DFT results

crystal & symmetry & case & method & remark & result & experimental value \\
\hline
promethium iridium phosphide (PmIr₂P₂) & #129 & - & r²SCAN & - & bulk modulus B_0 197 GPa & - \\
Na-Li-La-Bi compound NaLi₂LaBi₂ & #164 & Fe interstitial & r2SCAN+rVV10, against HSE06's band edges & - & donor ionisation energy (E_C − E_D) 0.07 eV; deepest defect energy level (above the VBM or below the CBM, whichever is closer) 0.07 eV & - \\
KMgSb & P63/mmc & - & r2SCAN+rVV10 & - & formation energy from the elements -0.61 eV/atom & - \\
manganese gallium oxide (MnGa₂O₄) & #227 & ion: Cu, by: interstitial, directions: 1 & a learned potential (on structures that it relaxed and DFT didn't) & - & ML-potential diffusion barrier for interstitial copper along the most favourable path 0.407 eV & - \\
clinopyroxene ZnSiO₃ & - & - & r²SCAN & - & elongation of the Wulff shape 1.42; flatness of the equilibrium crystal shape 1.18; Wulff area fraction of the main facet family 24 %; average surface energy of the equilibrium crystal shape 1.08 J/m²; nanoparticle formation energy (size 5 nm) -2.364 eV/atom; degree of sphericity of the equilibrium crystal habit 0.909 & - \\
Ca3Ga2O6 & P21/c & - & GGA-PBEsol & - & density 3.58 g/cm^3; signed distance to the hull of all other phases (positive above) 62 meV/atom & - \\
hafnium zirconium oxide (HfZr₃O) & #148 & (101̄0) surface plane & r²SCAN & - & surface energy σ 1.97 J/m² & - \\
YNiBN & P4/nmm & (111) surface, no spin & r2SCAN+rVV10 & - & surface energy σ 1.82 J/m² & - \\
normal spinel Al₂MgO₄ & - & - & r2SCAN+U, scaled to measurement & - & Mn²⁺ emission energy (r2SCAN+U) 2.43 eV & - \\
orthorhombic CdP₂ & - & - & r²SCAN & - & density 4.13 g/cm^3; signed distance to the hull of all other phases (positive above) -45 meV/atom; energy of cohesion 2.82 eV/atom & density = 4.19 g/cm³ (α, single crystal, directly measured density) \\
Hf5TaC6 & C2/m & - & r²SCAN & - & elastic shear modulus 211 GPa; Young modulus 498 GPa & - \\
sodium osmium oxide (Na₂OsO₅) & #14 & - & r²SCAN & - & net magnetization 0.00 μ_B/atom & - \\
yttrium nickel silicide (Y₃Ni₃Si) & #63 & - & r²SCAN & - & net magnetization 0.00 μ_B/atom & - \\
potassium copper niobium selenide (K₂CuNbSe₄) & #70 & - & r2SCANh & - & computed smallest valence-to-conduction band separation at the same k-point 2.67 eV; computed E_g^SOC 2.49 eV; density 3.87 g/cm^3; signed distance to the hull of all other phases (positive above) -4 meV/atom & - \\
Sr-In compound SrIn₃ & #194 & (303̄1) surface plane & r2SCAN+rVV10 & perhaps lowered by a distortion & surface energy σ 0.73 J/m² & - \\
Magnéli phase V₄O₇ & - & (011) surface plane, on: cation & r2SCAN+U & - & E_ads(CO) on a metal or metalloid ion -0.82 eV; E_ads(H₂O) on a metal or metalloid ion -1.20 eV; ΔΔE_ads(CO − H₂O) at a metal/metalloid ion site 0.38 eV & - \\
Sr₃GeO₅ & #140 & - & r²SCAN & - & V/N 14.8 A^3/atom & - \\
In7GaV8O28 & C2 & - & r2SCAN+U & - & V/N 13.1 A^3/atom & - \\
Ba-Pt compound BaPt₂ & #227 & - & r2SCAN+rVV10 & - & formation energy from the elements -0.86 eV/atom & - \\
AgSbSe & #62 & - & a fit to the RPA's screening (on r2SCAN's bands) & - & inverse screening length 1.15 Å⁻¹ & - \\
InCuTeS & #24 & - & a search for surface states (r2SCAN) & may differ on a face or cut of like energy; a narrow gap among heavy atoms, without spin-orbit coupling & computed intrusion of empty surface bands into the bulk gap 0.00 eV; computed intrusion of filled surface bands into the bulk gap 0.00 eV; computed total extent of surface states into the band gap 0.00 eV & - \\
gallium tin oxide (GaSnO₂) & #166 & - & r²SCAN & - & bulk modulus B_0 146 GPa & - \\
Mg36MoIr17 & P4/mmm & no spin & r²SCAN & - & V/N 16.8 A^3/atom & - \\
tetragonal YOF & - & - & r²SCAN & - & bulk modulus B_0 136 GPa & - \\
Nb5Si3 & P63/mcm & dilute Fe solute & r²SCAN & - & solution energy of Fe 0.72 eV; dissolution energy of iron at saturation 0.79 eV; change in supercell volume due to one Fe atom -7.0 Å³ & - \\
zirconium tin ruthenium oxide (Zr₁₂Sn₃RuO₃₂) & #160 & - & r²SCAN & - & V/N 11.2 A^3/atom & - \\
Th-Ru compound Th₃Ru & #63 & - & r²SCAN & - & density 11.94 g/cm^3; signed distance to the hull of all other phases (positive above) 24 meV/atom; energy of cohesion 6.36 eV/atom; density of states at the Fermi energy 1.08 per eV per atom & - \\
Fe-Ni compound Fe₈Ni & #139 & - & r²SCAN & - & max. atomic moment 2.89 μB; J_s 2.48 T; absolute value of the spin polarization at E_F 38 %; energy gain of the FM state over the most stable alternative spin configuration 240 meV per magnetic atom & - \\
barium palladium germanide (BaPdGe₃) & #107 & - & r2SCAN+rVV10 & - & density 7.14 g/cm^3; signed distance to the hull of all other phases (positive above) -52 meV/atom; energy of cohesion 4.38 eV/atom; density of states at the Fermi energy 0.34 per eV per atom & - \\
strontium nitride (Sr₃N₂) & #206 & - & r2SCAN+rVV10, for its lowest face & - & surface formation energy per unit area 0.68 J/m²; surface ionization energy 2.27 eV & - \\
Th-Pt-Ga compound ThPtGa & #189 & - & r²SCAN & - & V/N 21.2 A^3/atom & - \\
pseudobrookite-type Ti₂FeO₅ & - & - & r2SCAN+U & - & OH* binding free energy ΔG_OH 0.11 eV; OER overpotential 0.78 V; reaction free energy of the OH* → O* step 1.38 eV & - \\